bare Ru(0001) against SiOCH (modelled by methylated amorphous SiO2 with 2.8 Si-CH3 and 1.4 OH per nm²), initial uptake of dicarbonyl(cyclopentadienyl)cobalt after the inhibitor bis(dimethylamino)dimethylsilane (100 Pa; a full layer wherever it stays), at 10 Pa precursor by transition-state theory on optB88-vdW//r2SCAN+rVV10 (no better than guessing on published processes) (remark: r2SCAN+rVV10 missed its lab check on sticking probabilities; first steps on ideal surfaces, not a film's selectivity; one patch of a glass that a learned potential made; the slab may have a lower form; this approach missed its lab check on selectivity; uptake on Ru(0001) is rough) → log10[uptake rate on Ru(0001) / uptake rate on SiOCH] at 150 °C 15.4, log10[uptake rate on Ru(0001) / uptake rate on SiOCH] at 250 °C 12.4, log10[uptake rate on Ru(0001) / uptake rate on SiOCH] at 350 °C 10.4